DFT results

formula, space group, case, functional, remark, result
triclinic SbI3Br2Cl6, P-1, external pressure of 3 GPa, r2SCAN+D3(BJ), -, calculated minimum vertical band gap 1.202 eV
tetragonal MgBePb2As4, I-4, -, PBEsol, -, K0 52 GPa
tetragonal ordered Hf1.5Zr0.5Sn, P-4m2, -, SCAN, -, density of states N(E) averaged over approximately EF ± 0.2 eV 0.665 states/eV per atom
tetragonal NaCaBN2, I-4m2, -, PBEsol, -, length of lattice vector a 4.447 angstrom; unit cell dimension c 8.857 angstrom; calculated density 1.932 g/cm³; mean nearest-neighbour distance 1.764 angstrom
monoclinic Li4SnSiS6, Cm, -, PBEsol, -, CBM effective mass 0.80 mₑ
SrCaCu2Ga2, P-3m1, -, r2SCAN, without LO-TO splitting, highest optical phonon frequency at Γ 192 cm-1
orthorhombic Ag5Cu, Pmmm, -, EAM (force field), -, K0 112 GPa
trigonal Sc2GeSb2Te7, P-3m1, (0001)-plane biaxial strain: +1%, r2SCAN+rVV10, -, length of lattice vector a 4.242 angstrom; unit cell dimension c 23.99 angstrom; calculated density 5.770 g/cm³; mean nearest-neighbour distance 2.957 angstrom; shortest Te nearest-neighbour distance 2.852 angstrom; maximum first-shell Te–neighbour separation r_max 3.160 angstrom
monoclinic AuTlBr4, C2/m, (010)-plane biaxial strain: -1.5%, rVV10, -, mean atomic volume 32.3 Å3/atom
rhombohedral Zr2CO, R-3m, uniaxial strain ε = +1% along [0001], r2SCAN+SOC, -, density of states N(E) averaged over approximately EF ± 0.2 eV 0.285 states/eV per atom; average Fermi velocity 6.603 10⁵ m/s; free-carrier plasma energy averaged over all directions 5.770 eV; free-carrier plasma energy in the ab plane 6.643 eV; free-carrier plasma energy in the c direction 3.409 eV; ρ × λ (directional average) 12.51 10⁻¹⁶ Ω m²
monoclinic SnSe2O6, P2_1/c, -, r2SCAN, -, lowest q = 0 optical phonon frequency ν_opt (minus sign if imaginary) 28.75 cm-1
cubic MgZr3N, Pm-3m, -, LDA, without LO-TO splitting, highest optical phonon frequency at Γ 560 cm-1
orthorhombic LaAgInGa2, Imm2, -, PBEsol, -, enthalpy of formation -0.48 eV/atom
trigonal ZrSn2S3Se3, P3m1, uniaxial strain ε = +0.75% along [11-20], r2SCAN+D3(BJ), -, calculated minimum vertical band gap 1.549 eV
Ti2W3, R-3m, -, optB88-vdW, without LO-TO splitting, highest optical phonon frequency at Γ 267 cm-1
Rh2AgIn, P4/mmm, -, PET-OMat-S (machine-learned potential), -, mean atomic volume 16.5 Å3/atom
orthorhombic K2InLiTeSe, I2_12_12_1, -, PET-MAD-S 1.6 (machine-learned potential), -, enthalpy of formation -0.94 eV/atom
CuAgGeSeTe2, P21, -, PET-OMat-S (machine-learned potential), -, transverse elastic wave velocity in the polycrystal 1.587 km/s; θD from elastic constants 175.3 K
orthorhombic CuHg2BSe2S2, Pmn2_1, -, r2SCAN, -, enthalpy of formation -0.27 eV/atom
orthorhombic MnCo4Tl2In, Pmmm, -, PBEsol, without LO-TO splitting, highest optical phonon frequency at Γ 253 cm-1
tetragonal Hf2Sn, I4/mmm, -, mBEEF, -, mean atomic volume 21.0 Å3/atom
rhombohedral Al4BAs5, R3m, -, optB86b-vdW, -, harmonic average of the effective mass of holes over crystal directions 0.180 mₑ
rhombohedral Sr2AsCl, R-3m, "(0001) biaxial strain, ε∥ = +3%, ε⊥ = 0", LDA, without LO-TO splitting, highest optical phonon frequency at Γ 156 cm-1
cubic BaLa2Se4, Fd-3m, -, r2SCAN, -, CBM effective mass 0.64 mₑ